crystal & system & method & distance from the In atom to its nearest neighbour, C (charge +1) [Å] & displacement of the In atom from the lattice site (charge +1) [Å] & distance from the In atom to its nearest neighbour, C (charge 0) [Å] & displacement of the In atom from the lattice site (charge 0) [Å] & distance from the In atom to its nearest neighbour, C (charge -1) [Å] & displacement of the In atom from the lattice site (charge -1) [Å] \\
\hline
cubic diamond (carbon) & substitutional In dopant (In$_\text{C}$) & HSE06 hybrid DFT & 1.89 & 0.02 & 1.88 & 0.02 & 1.89 & 0.01 \\